Computed values

neutral complex [Sn(C₁₀H₁₂N₂O₈)(H₂O)₂] in water, square antiprismatic, singlet, ligand bound by 2 amine N and 4 carboxyl O; ligand, in any protonation state: ethylenediaminetetraacetate / ωB97M-V/SMD//B3LYP-D4 with no outer waters / smallest Wiberg bond index for carboxy O atoms bound to Sn 0.42 / largest Wiberg bond index between Sn and a carboxyl O of the ligand 0.45 / Wiberg bond index (WBI) for Sn–N(amine) 0.29 / smallest Wiberg bond order among the Sn–OH2 bonds 0.25 / largest Wiberg index between tin and any aqua ligand 0.26